a hydrogen-like model (on r²SCAN+rVV10's band mass) run on CuGa3As2Te2 in P-4m2, interstitial Al (remark: a hydrogen-like estimate) finished: donor level below the CBM = 0.01 eV
RPBE against the same mixture relaxed again run on V4GaC2 in Cmcm, compare: mixture finished: ΔE_RPBE vs. competing-phase mixture = 66 meV per atom
r²SCANh run on Cu2GeTeS2 in Imm2 finished: V/N = 20.9 A^3/atom
r2SCAN run on FeSc6As2 in #189 finished: formation energy = -0.74 eV per atom
r²SCAN+rVV10, averaged at 300 K run on AgZnGaTe3 in Cm finished: average effective mass of holes = 0.46 m0
r2SCAN run on Ti5GaSb2 in I4/mcm, (101) surface finished: work function = 3.82 eV
r2SCAN run on W2ErCsO8 in #15 finished: STH level depth = 1.61 eV, hole self-trapping energy = 0.533 eV
r2SCAN run on (110) Be2GeSiP4 surface in #82 finished: surface energy = 1.17 J/m2